Calculated properties

Crystal; Symmetry; Case; Theory; Result
cubic GaIrNbLi; F-43m, #216; -; PET-OMAD-S (machine-learned potential); bulk elastic modulus 165 GPa
MnWCo3; Cc; on the lattice of TaWCo3; GGA-PBEsol; total magnetic moment per atom 0.48 Bohr magnetons per atom
cubic TiPbBa2O6; Fm-3m, #225; biaxial ε∥ = +3%, (001) plane; HSE; calculated E_gap 2.50 eV
La4PtO8; Cmmm; at 3 GPa; r2SCAN+D3(BJ)-ATM; electron effective mass 0.58 m_e